First-principles data

At the MGGAC level, V_K⁰ in K₂MgSnTe₄ in #121 (32-atom cell) (remark: doubtful) shows a M_tot per cell of 0.932 Bohr magnetons.
According to DFT-PBEsol, Te substituting for Cl in Cs2CaCl2I2 in I4/mmm (1 in 10) has a M_tot per cell of 1 Bohr magnetons and a maximum atom-resolved spin moment of 0.504 Bohr magnetons.